Calculated properties

| compound | symmetry | theory | remark | ΔH$_{mix}$ relative to V$_{3}$Ir$_{5}$ (Amm2) and Nb$_{3}$Ir$_{5}$ (Amm2) [meV atom⁻¹] |
|---|---|---|---|---|
| NbV$_{2}$Ir$_{5}$ | Amm2, No. 38 | optB88-vdW | doubtful: it includes the strain energy of another functional's geometry | 7.355 |